GAM run on orthorhombic Cu3In2Pd3 (space group Pmmm, No. 47) finished: density of states within about 0.4 eV of the Fermi level = 0.321 states/eV per atom